Q: What does r²SCAN+rVV10 give for MoO2Cl2 adsorbed on a full inhibitor layer of acetic acid (bound by AcOH + OH* → C2H3O2* + H2O; 5.4 per nm²), less one molecule per cell, on amorphous Al2O3 with 7.2 OH per nm² (1.11 nm² cell) (remark: one patch of a glass that a learned potential made; the reference layer relaxed to a lower form; the slab has a lower form)?
A: The nearest-neighbor distance from the molecule's Mo to inhibitor O is 2.15 Å, the z(Mo, precursor) − z(top heavy atom, undisturbed layer) is -0.7 Å and the total Bader charge of the adsorbed molecule is -0.14 e.

Q: What does r²SCAN+rVV10 give for MoCl5 adsorbed on a full inhibitor layer of acetic acid (bound by AcOH + OH* → C2H3O2* + H2O; 4.1 per nm²) on amorphous TiO$_2$ surface with an OH density of 4.1 nm⁻² (surface cell area 1.46 nm²) (remark: one patch of a glass that a learned potential made)?
A: The nearest-neighbor distance from the molecule's Mo to inhibitor O is 2.15 Å, the z(Mo, precursor) − z(top heavy atom, undisturbed layer) is 1.6 Å and the total Bader charge of the adsorbed molecule is -0.11 e.

Q: What does r²SCAN+rVV10 give for MoO2Cl2 adsorbed on a full inhibitor layer of methanesulfonic acid (bound by MeSO3H → CH3SO3* + ½ H2; 5.9 per nm²), less one molecule per cell, on bare Mo(110) slab (surface cell area 1.54 nm²) (remark: the reference layer relaxed to a lower form)?
A: The nearest-neighbor distance from the molecule's Mo to inhibitor O is 2.39 Å, the z(Mo, precursor) − z(top heavy atom, undisturbed layer) is 2.0 Å and the total Bader charge of the adsorbed molecule is -0.60 e.

Q: What does r²SCAN+rVV10 give for MoO2Cl2 adsorbed on a full inhibitor layer of acetylacetone (enol) (bound by Hacac → C5H7O2* + ½ H2; 2.4 per nm²) on bare Pt(111) slab (surface cell area 1.67 nm²)?
A: The nearest-neighbor distance from the molecule's Mo to inhibitor O is 2.28 Å, the z(Mo, precursor) − z(top heavy atom, undisturbed layer) is 1.8 Å and the total Bader charge of the adsorbed molecule is -0.16 e.

Q: What does r²SCAN+rVV10 give for MoCl5 adsorbed on a full inhibitor layer of acetic acid (bound by AcOH + OH* → C2H3O2* + H2O; 3.4 per nm²), less one molecule per cell, on amorphous SiO2 with 4.1 OH per nm² (1.45 nm² cell) (remark: one patch of a glass that a learned potential made; the slab has a lower form)?
A: The nearest-neighbor distance from the molecule's Mo to inhibitor O is 2.14 Å, the z(Mo, precursor) − z(top heavy atom, undisturbed layer) is 0.5 Å and the total Bader charge of the adsorbed molecule is -0.11 e.